Computed values

uncovered Mo(110) substrate, one impact of a neutral 75 eV Ar atom, incidence along the surface normal, impact parameter 0.87 Å with respect to first-layer Mo and 0.84 Å with respect to Mo at 2.1 Å depth, surface temperature 0 K, depth counted downward from the top host atom by r²SCAN molecular dynamics (remark: one trajectory, not a mean) → distance from the projectile to its nearest atom (at 0.7 fs) 4.21 Å, distance from the projectile to its nearest atom (at 4.1 fs) 3.58 Å, distance from the projectile to its nearest atom (at 7.5 fs) 2.95 Å, distance from the projectile to its nearest atom (at 10.9 fs) 2.34 Å, distance from the projectile to its nearest atom (at 14.4 fs) 1.76 Å, distance from the projectile to its nearest atom (at 18.4 fs) 1.36 Å
hydroxylated monoclinic HfO2(001), with 7.6 bridging OH per nm², after adding 7.6 HF per nm², one impact of a neutral 25 eV Ar atom, incident along the normal, aimed at a point 0.1 Å from the highest Hf atom, on a line that passes 0.70 Å from F at the top and 1.99 Å from H at the top, slab at 0 K, depths below the host's highest atom, negative above it by r²SCAN molecular dynamics (remark: one trajectory, not a mean) → distance from the projectile to its nearest atom (at 78.7 fs) 2.21 Å, distance from the projectile to its nearest atom (at 96.8 fs) 2.48 Å, distance from the projectile to its nearest atom (at 113.6 fs) 2.47 Å, distance from the projectile to its nearest atom (at 145.9 fs) 3.07 Å, distance from the projectile to its nearest atom (at 162.1 fs) 3.07 Å
pristine amorphous Al2O3 surface, one impact of a neutral 35 eV Ar atom, θi = 0°, aim point 0.1 Å off the centre of the largest gap between the top atoms, impact parameters 0.60 Å to O (1.6 Å below the top) and 1.78 Å to Al (1.7 Å below the top), T = 0 K, depth zero at the host's topmost atom and positive inward by r²SCAN molecular dynamics (remark: one trajectory, not a mean; a learned potential made the glass) → distance from the projectile to its nearest atom (at 32.8 fs) 2.04 Å, distance from the projectile to its nearest atom (at 45.5 fs) 2.06 Å, distance from the projectile to its nearest atom (at 101.2 fs) 2.42 Å, distance from the projectile to its nearest atom (at 148.7 fs) 2.60 Å, distance from the projectile to its nearest atom (at 202.8 fs) 3.39 Å, distance from the projectile to its nearest atom (at 237.3 fs) 3.71 Å
(0001) surface of α-quartz SiO2 bearing 9.7 geminal silanols per nm², one impact of a neutral 25 eV Ar atom, normal incidence, on a line 1.53 Å from O at the top and 1.77 Å from H 0.1 Å below the top, slab at 0 K, depth measured down from the highest host atom, negative above it by r²SCAN molecular dynamics (remark: one trajectory, not a mean) → distance from the projectile to its nearest atom (at 1.2 fs) 3.34 Å, distance from the projectile to its nearest atom (at 7.1 fs) 2.78 Å, distance from the projectile to its nearest atom (at 13 fs) 2.29 Å, distance from the projectile to its nearest atom (at 19 fs) 1.97 Å, distance from the projectile to its nearest atom (at 25.3 fs) 2.02 Å, distance from the projectile to its nearest atom (at 32.4 fs) 1.75 Å